crystal & space group & functional & remark & result \\
\hline
orthorhombic BaCeO3(010)/cubic PbTe(100) & - & r²SCAN+rVV10 with HSE06 band edges & - & Ev(film) - Ev(substrate) -2.19 eV; Ec(film) - Ec(substrate) 1.33 eV \\
Mg0.125Zn0.875O/Mg0.125Cd0.125Zn0.75O heterojunction on GaN(10−10) & - & HSE06 + SOC & this method failed a lab check: barrier for holes & Ev(first layer) - Ev(second layer) -0.0581 eV \\
ordered CdTe0.25S0.75 & #160 & DFT-HSE06 & - & calculated band gap 0.7 eV \\
In0.3125Ga0.6875As0.75Sb0.25/In0.875Ga0.125As on InP(001) & - & HSE06 + SOC & - & Ec(second layer) - Ec(first layer) -0.285 eV; Ev(first layer) - Ev(second layer) 0.160 eV; calculated energy gap of the first layer 0.495 eV; calculated energy gap of the second layer 0.369 eV \\
Fm-3m Pd(100) on P21/c TaON(111) & - & r²SCAN+rVV10 & this method failed a lab check: work of separation & work of separation per unit area 1.93 J m-2 \\
β-AlIn0.25Ga0.75O3/β-Ga2O3 on β-Ga2O3(001) & - & a dielectric-dependent hybrid + SOC & - & Ec(second layer) - Ec(first layer) -0.528 eV; calculated energy gap of the first layer 5.71 eV; calculated energy gap of the second layer 5.04 eV \\
film of GdSi2 on Ge(110) & - & r²SCAN with HSE06 band edges & 4f levels left out & electron Schottky barrier 0.439 eV; hole Schottky barrier 0.214 eV \\
chalcopyrite AgAlTe2(110)/tetragonal PbTiO3(210) & - & r²SCAN+rVV10 with HSE06 band edges & - & Ev(film) - Ev(substrate) 1.55 eV; Ec(film) - Ec(substrate) 0.659 eV \\
Y2Zn5Si & #63 & DFT-r2SCAN & - & shear modulus 59 GPa; Young's modulus 146 GPa \\
tetragonal InGaSb2(100) [zincblende (110)]/cubic Cu3TaS4(110) & - & r²SCAN+rVV10 with HSE06 band edges & - & Ev(film) - Ev(substrate) 1.31 eV; Ec(film) - Ec(substrate) -1.43 eV \\
rock-salt TbAs(100) on a tetragonal Cu2S(101) substrate & - & r²SCAN+rVV10 with HSE06 band edges & this method failed a lab check: a barrier's change between two metals on one substrate; 4f levels left out & electron Schottky barrier 0.323 eV; hole Schottky barrier 0.994 eV \\
bcc Nb(110) on a rhombohedral Bi2GeTe4(0001) substrate & - & r²SCAN+rVV10 with HSE06 band edges & this method failed a lab check: a barrier's change between two metals on one substrate & hole Schottky barrier 0.763 eV \\